Crystal, Symmetry, Functional, Remark, Mean Fermi velocity ⟨vF⟩ [10⁵ m/s]
tetragonal Al1 Mg2 Sr1, P4/mmm, PBEsol, doubtful, 5.044